Calculated properties

compound  method  shortest bond from adsorbate C to surface Rh [Å]  C-H bond length within the adsorbate [Å]  longest C-N bond length within the adsorbate [Å]  N-H bond length within the adsorbate [Å]  C-C bond length within the adsorbate [Å]
CH2CNHCH/Rh(111)  rev-vdW-DF2  1.91  1.10  1.42  1.03  1.47